DFT results

crystal	space group	system	theory	remark	result	experimental value
Ho2NiGe3	#191	-	PBE	-	volume per atom 19.5 Å^3/atom	-
W2S3Se	#26	-	LDA	doubtful: it includes the strain energy of another functional's geometry	total energy with respect to the Pmm2-ordered phase -2.161 meV/atom	-
PbAlS2F	P4/mmm	+4.5% shear strain between [001] and [100]	PBE+D3	doubtful; without LO-TO splitting	maximum zone-center phonon frequency (no LO-TO splitting) 402 1/cm	-
wurtzite magnesium selenide	-	(11-20) biaxial strain, ε = +1.5%	HSE03	-	calculated band-gap energy 3.37 eV	unstrained MgSe (zinc blende, F-43m): band gap = 4.05 eV (300 K)